[r2SCAN] Sc₂GeSiO₇ [C2/m], random substitutional alloy: E_f = -3.1 eV per atom
[r2SCAN+rVV10] Bi2Ge0.5Mn0.5Te4 [R-3m], random alloy: E_f = -0.3 eV per atom
[r2SCAN on a learned potential's paths] weberite Sr₂Sb₂O₇, Sr vacancy migration, ion charge: 2, path: the easiest: diffusion energy barrier = 1.73 eV
[HSE06] (001)-oriented La(H₂PO₂)₃ surface [P-1], O-terminated, with H₂P and H beneath, from the bulk band edges: VBM depth below vacuum = 8.0 eV